r²SCAN predicts that orthorhombic Sn3PbSe2Te2 (space group Imm2) (remark: doubtful: the cell and its end members may not have kept one structure) has a mixing energy relative to Pb2SeTe and Sn2SeTe in the I41/amd structure of 1.894 meV atom⁻¹.